| Formula | Symmetry | Functional | Enthalpy of formation [eV/atom] |
|---|---|---|---|
| BaGaInS4 | P4/nbm, tetragonal | r2SCAN | -1.33 |